Calculated properties

optB86b-vdW on r2SCAN geometries predicts that Ru solute in W (No. 229) (remark: the same calculation in r2SCAN missed its lab check on differences between solutes) has an activation energy for vacancy-mediated diffusion at equilibrium, referenced to the most stable site of 4.43 eV.
PBEsol on r2SCAN geometries predicts that Al solute in Cu (No. 225) (remark: the same calculation in r2SCAN missed its lab check on differences between solutes) has an activation energy for vacancy-mediated diffusion at equilibrium, referenced to the most stable site of 1.95 eV.
optB86b-vdW on r2SCAN geometries gives dissolved W in Ir (Fm-3m) (remark: the same calculation in r2SCAN missed its lab check on differences between solutes) an activation energy for vacancy-mediated diffusion at equilibrium, referenced to the most stable site of 4.85 eV.
optB86b-vdW on r2SCAN geometries gives La solute in Rh (No. 225) (remark: the same calculation in r2SCAN missed its lab check on differences between solutes) an activation energy for vacancy-mediated diffusion at equilibrium, referenced to the most stable site of 2.91 eV.